First-principles data

Within r2SCAN+rVV10, ZrTi<sub>3</sub>V<sub>8</sub> [P3m1, no. 156] is found to have a density of states within about 0.4 eV of the Fermi level of 1.774 states/eV per atom. Within LDA, CsSnSb [C2/m, no. 12] is found to have a density of states within about 0.4 eV of the Fermi level of 0.237 states/eV per atom. Sc<sub>6</sub>Co<sub>3</sub>AsP<sub>2</sub> [C2, no. 5] was studied in GGA-PBEsol, where its density of states within about 0.4 eV of the Fermi level equals 0.718 states/eV per atom, its shear modulus (Hill average) equals 60.35 GPa, its Young's modulus (Hill average) equals 154.1 GPa, its highest zone-centre vibration of the computed cell equals 346.9 cm⁻¹, its energy of mixing from Sc2CoAs and Sc2CoP in the Amm2 structure equals 2.195 meV/atom and its Poisson's ratio (Hill average) equals 0.277. Within r²SCAN, Cr<sub>2</sub>Co [I4/mmm, no. 139] is found to have a density of states within about 0.4 eV of the Fermi level of 0.799 states/eV per atom. Within HSE, a neutral N interstitial in BaLaTi2O6 [P4/mmm] (30-atom cell) is found to have a density of states within about 0.4 eV of the Fermi level of 0.173 states/eV per atom. Pb substituting for As in Y5As3 [P-31m] (1 in 18) was studied in HSE03, where its density of states within about 0.4 eV of the Fermi level equals 0.618 states/eV per atom. A neutral chromium-on-titanium antisite defect in Ti<sub>2</sub>Cr<sub>2</sub>CN<sub>3</sub> [R-3m, no. 166] (32-atom cell) was studied in r2SCAN+rVV10, where its density of states within about 0.4 eV of the Fermi level equals 0.465 states/eV per atom, its spin polarisation near the Fermi level equals 37.57 %, its net spin moment of the cell equals 21.78 μB and its largest spin moment on one atom equals 2.423 μB. Within HSE, a gold-on-platinum substitution (14-fold site) in Mg<sub>4</sub>Pt<sub>3</sub> [R-3m, no. 166] (1 in 12) is found to have a density of states within about 0.4 eV of the Fermi level of 0.285 states/eV per atom. Sr<sub>2</sub>InSn [P2<sub>1</sub>/m, no. 11] was studied in GGA-PBEsol, where its density of states within about 0.4 eV of the Fermi level equals 0.556 states/eV per atom. TiNi<sub>2</sub>Al [Fm-3m, no. 225] was studied in LDA, where its density of states within about 0.4 eV of the Fermi level equals 0.766 states/eV per atom. Within HSE, a neutral Ge vacancy in Si4C3Ge [Pmn21] (32-atom cell) is found to have a density of states within about 0.4 eV of the Fermi level of 0.094 states/eV per atom. Within r2SCAN+SOC, a neutral vacant tantalum site in LaTa<sub>2</sub>N<sub>4</sub> [Cmcm, no. 63] (42-atom cell) is found to have a density of states within about 0.4 eV of the Fermi level of 0.043 states/eV per atom. Within r²SCAN, a tin-on-bismuth substitution in Cs<sub>3</sub>Bi<sub>2</sub> [C2/c, no. 15] (12.5% Sn) is found to have a density of states within about 0.4 eV of the Fermi level of 0.882 states/eV per atom. InAlNSb [P3m1, no. 156] was studied in revTPSS, where its density of states within about 0.4 eV of the Fermi level equals 0.158 states/eV per atom. Within HSE, a silicon-on-gallium substitution in Hf<sub>3</sub>GaN<sub>2</sub> [P6<sub>3</sub>/mmc, no. 194] (25% Si) is found to have a density of states within about 0.4 eV of the Fermi level of 0.257 states/eV per atom. A sulfur-on-selenium substitution in Pt<sub>2</sub>AgSe<sub>4</sub> [I4<sub>1</sub>/amd, no. 141] (1 in 16) was studied in r²SCAN, where its density of states within about 0.4 eV of the Fermi level equals 0.463 states/eV per atom.